Calculated properties

According to PET-MAD-S 1.6+D3(BJ) (machine-learned potential), wurtsalt ZnZrN₂ (under an applied pressure of 10 GPa) has a volume of 12 Å³ per atom.

At the HSE06 level, Nb₆C₃N₂ (C2/m) shows a volume of 12 Å³ per atom.

At the r2SCAN level, CdPb₃SSeTe₂ (Cm) shows a volume of 32 Å³ per atom.

At the r2SCAN level, V₄GeSn₃ (Amm2) shows a volume of 19 Å³ per atom.